According to r²SCAN+rVV10, a Pca2_1 Hf0.5Zr0.5O2 (111) slab in vacuum (4 cation layers) (polar axis c, Hf and Zr in alternate planes, with 1 × (OH⁻ added on the positive face and H⁺ added on the negative face) per 45 Å² cell) (remark: not checked against measurements) has an average bond length of OH coordinated to 2 cations on the positively polarized surface of 2.26 angstrom and a mean q_Bader of OH bound to 2 cations (P+ surface) of -0.69 e.

According to r²SCAN+rVV10, a free-standing (111) film of 4 cation layers cut from polar orthorhombic (Pca21) ZrO2 (polar axis c, with 1 × (OH⁻ added on the positive face and H⁺ added on the negative face) per 46 Å² cell) (remark: not checked against measurements) has an average bond length of OH coordinated to 2 cations on the positively polarized surface of 2.27 angstrom and a mean q_Bader of OH bound to 2 cations (P+ surface) of -0.69 e.